First-principles data

Crystal; Space group; Case; Functional; Remark; Result
GaAl3P2As2; P3m1; neutral Al-on-P antisite (next to 4 Al), 32-atom cell; r²SCAN; -; "average outward displacement of the defect's nearest neighbors 0.160 Å; max. displacement of host atoms 0.185 Å"
Al6Ti7; R-3m, rhombohedral; neutral Ti monovacancy (VTi) (15-fold site), 52-atom host supercell; r²SCAN; -; "average outward displacement of the defect's nearest neighbors 0.020 Å; max. displacement of host atoms 0.084 Å"
Al2Y3; P4/mbm, tetragonal; neutral Y monovacancy (VY) (6-fold site), 30-atom host supercell; r²SCAN; -; "average outward displacement of the defect's nearest neighbors 0.023 Å; max. displacement of host atoms 0.151 Å"
Sc4Y2Ge3O2; I4/mmm, tetragonal; neutral Y monovacancy (VY), 33-atom host supercell; r²SCAN; doubtful: the result may have an error that comes from the set-up or the analysis; average outward displacement of the defect's nearest neighbors 0.133 Å
SnPtMg; F-43m, cubic; neutral Mg monovacancy (VMg), 24-atom host supercell; r²SCAN; -; "average outward displacement of the defect's nearest neighbors 0.043 Å; max. displacement of host atoms 0.048 Å"
AuCo3Sb12; R-3, rhombohedral; neutral Co monovacancy (VCo), 32-atom host supercell; r²SCAN; -; "average outward displacement of the defect's nearest neighbors -0.033 Å; max. displacement of host atoms 0.152 Å"
YTi2Rh2; I4/mmm; neutral Ti vacancy, 25-atom cell; r²SCAN; -; "average outward displacement of the defect's nearest neighbors 0.076 Å; max. displacement of host atoms 0.099 Å"
CdCuCsSe2; C2/m, monoclinic; neutral Cs monovacancy (VCs), 30-atom host supercell; r²SCAN; -; "average outward displacement of the defect's nearest neighbors -0.005 Å; max. displacement of host atoms 0.725 Å"
PbBAsO5; P31; neutral O vacancy (site 3 of 5), 24-atom cell; r²SCAN; -; "average outward displacement of the defect's nearest neighbors -0.195 Å; max. displacement of host atoms 0.351 Å"
Zr7C3N4; Cm; neutral Zr vacancy (site 1 of 7), 42-atom cell; r²SCAN; -; "average outward displacement of the defect's nearest neighbors 0.145 Å; max. displacement of host atoms 0.166 Å"
Sc2LuYO6; R3, rhombohedral; neutral Sc monovacancy (VSc) (site 2 of 2), 40-atom host supercell; HSE; -; "average outward displacement of the defect's nearest neighbors 0.221 Å; max. displacement of host atoms 0.323 Å"
GaIn7Se6S2; Pm, monoclinic; neutral In monovacancy (VIn) (site 4 of 7), 32-atom host supercell; r2SCAN+D3(BJ); -; "average outward displacement of the defect's nearest neighbors -0.371 Å; max. displacement of host atoms 1.251 Å"
Al4CuRu; P4/mmm, tetragonal; neutral antisite Cu on the Ru sublattice (CuRu), 24-atom host supercell; r²SCAN; -; "average outward displacement of the defect's nearest neighbors 0.003 Å; max. displacement of host atoms 0.013 Å"
Cu2AgAu; Pmmm, orthorhombic; neutral Cu monovacancy (VCu), 32-atom host supercell; r²SCAN; -; "average outward displacement of the defect's nearest neighbors -0.021 Å; max. displacement of host atoms 0.161 Å"
Bi4InTe7; P-3m1, trigonal; neutral antisite Te on the Bi sublattice (TeBi) (site 1 of 2), 36-atom host supercell; r2SCAN+D3(BJ); -; "average outward displacement of the defect's nearest neighbors -0.033 Å; max. displacement of host atoms 0.130 Å"
GaLaSe2; Pm, monoclinic; neutral antisite Ga on the La sublattice (GaLa), 24-atom host supercell; GGA-PBEsol; -; "average outward displacement of the defect's nearest neighbors -0.042 Å; max. displacement of host atoms 0.222 Å"
Cu4Pd8La; C2/m, monoclinic; neutral Pd monovacancy (VPd) (14-fold site), 26-atom host supercell; r²SCAN; -; "average outward displacement of the defect's nearest neighbors -0.015 Å; max. displacement of host atoms 0.188 Å"
Hf3ZrC2S2; P3m1; neutral S-on-C antisite (next to 3 Hf and 3 Zr), 32-atom cell; r²SCAN; -; "average outward displacement of the defect's nearest neighbors 0.154 Å; max. displacement of host atoms 0.164 Å"
Zn2CdSe3; I-4m2, tetragonal; neutral Se monovacancy (VSe) (next to 2 Cd and 2 Zn), 30-atom host supercell; HSE; -; "average outward displacement of the defect's nearest neighbors -0.111 Å; max. displacement of host atoms 0.718 Å"
Al6RhIr3; P3m1, trigonal; neutral Al monovacancy (VAl) (site 1 of 6), 30-atom host supercell; r²SCAN; doubtful: the result may have an error that comes from the set-up or the analysis; average outward displacement of the defect's nearest neighbors -0.018 Å
AgCaF4; C2/c, monoclinic; neutral Ag monovacancy (VAg), 24-atom host supercell; r²SCAN; -; "average outward displacement of the defect's nearest neighbors 0.335 Å; max. displacement of host atoms 1.192 Å"
Pb4Se3Te; Cmmm, orthorhombic; neutral antisite Se on the Pb sublattice (SePb) (next to 4 Se and 2 Te), 32-atom host supercell; r²SCAN; -; "average outward displacement of the defect's nearest neighbors 0.039 Å; max. displacement of host atoms 0.300 Å"
Mo3WZr2; R-3m, rhombohedral; neutral Zr monovacancy (VZr), 24-atom host supercell; r²SCAN; -; "average outward displacement of the defect's nearest neighbors -0.010 Å; max. displacement of host atoms 0.021 Å"
HfFeGe; P4/nmm; neutral Ge vacancy, 24-atom cell; r²SCAN; -; "average outward displacement of the defect's nearest neighbors -0.281 Å; max. displacement of host atoms 0.459 Å"
Ni5Co3; Pmm2, orthorhombic; neutral antisite Co on the Ni sublattice (CoNi) (site 5 of 5), 32-atom host supercell; r²SCAN; -; "average outward displacement of the defect's nearest neighbors -0.002 Å; max. displacement of host atoms 0.016 Å"
Ba2Li2PSb; P-6m2, hexagonal; neutral antisite Sb on the P sublattice (SbP), 24-atom host supercell; r²SCAN; -; "average outward displacement of the defect's nearest neighbors 0.135 Å; max. displacement of host atoms 0.135 Å"
VNb2TaN4; P-6m2, hexagonal; neutral vanadium monovacancy (v_V), 32-atom host supercell; r²SCAN; -; "average outward displacement of the defect's nearest neighbors 0.115 Å; max. displacement of host atoms 0.138 Å"
KCuS; P63/mmc; neutral K vacancy, 24-atom cell; r²SCAN; -; "average outward displacement of the defect's nearest neighbors -0.003 Å; max. displacement of host atoms 0.045 Å"
ZnCe2BaS5; I4/mcm, tetragonal; neutral antisite Ba on the Ce sublattice (BaCe), 36-atom host supercell; GGA-PBEsol; -; "average outward displacement of the defect's nearest neighbors 0.131 Å; max. displacement of host atoms 0.163 Å"
NbTa3P4; Pmm2, orthorhombic; neutral P monovacancy (VP) (site 1 of 4), 32-atom host supercell; r²SCAN; -; "average outward displacement of the defect's nearest neighbors 0.017 Å; max. displacement of host atoms 0.056 Å"
HfBa2Te4; P21/m, monoclinic; neutral Ba monovacancy (VBa) (site 1 of 2), 28-atom host supercell; r²SCAN; -; "average outward displacement of the defect's nearest neighbors 0.018 Å; max. displacement of host atoms 0.268 Å"
MgNbRuAl; F-43m; neutral Ru-on-Al antisite, 32-atom cell; r²SCAN; -; "average outward displacement of the defect's nearest neighbors -0.006 Å; max. displacement of host atoms 0.033 Å"